Calculated properties

| crystal | theory | remark | result |
|---|---|---|---|
| an adatom of Ni on free-standing monolayer antimonene (buckled honeycomb) | HSE06 | such sites, shapes and spins missed their lab check | total magnetic moment (spin only) in charge state -1 1 Bohr magnetons; nearest-neighbour Ni–Sb distance in charge state -1 2.53 Å; Bader partial charge on the Ni atom, cell charge -1 -0.32 e |
| surface reaction NiCl₂(ads) + B(ads) → NiCl(ads) + BCl(ads) on Ni(111) | rev-vdW-DF2 | this method puts whole depositions too far uphill | ΔE_r (each adsorbed species calculated separately) -0.32 eV |